Task: estimate the r²SCAN result for In substituting for Ge (site 3 of 5) in Ge5SiN8 (Pm) (10% In).
Answer: unit-cell edge length a 8.127 Å, lattice parameter b 3.083 Å, c 7.995 Å, mean dopant-site bond length (CN = 4) 2.051 Å and change in average atomic volume 3.499 %

Task: estimate the PBEsol result for the (110) surface of LaIrP (I41md) (4.4 Å film).
Answer: E_vac − E_F 2.9 eV

Q: What does HSE06@PBE give for KNaTaNbO₆ (Pmm2)?
A: The theoretical energy band gap is 3.7 eV.

Q: What does PBE give for W substituting for Mo in A15 Mo3Si (Pm-3n) (16.7% W)?
A: The density of states within about 0.4 eV of the Fermi energy is 0.445 states/eV per atom.

Q: What does optB88-vdW give for a neutral vacant oxygen site (next to 1 Al and 2 Si) in Ga₂Al₂SiO₈ (C2/m) (39-atom cell, from the pure elements) (remark: doubtful: it includes the strain energy of another functional's geometry)?
A: The defect formation energy is 6.2 eV.

Task: estimate the PBEsol result for Ni₂GeSi(110) surface (Pmm2) (4.6 Å film).
Answer: density of states within about 0.2 eV of the Fermi energy 0.405 states/eV per atom

Q: What does PBE+D3(BJ) give for a sheet of Sn4SeS3Te4 (remark: doubtful)?
A: The E_vac − E_F is 5.1 eV.

Q: What does PBEsol give for a potassium-on-barium substitution in barium calcium tungsten oxide (Ba₂CaWO₆) (I4/m) (1 in 6)?
A: The total magnetic moment per cell is 0.976 μB and the maximum local spin moment is 0.085 μB.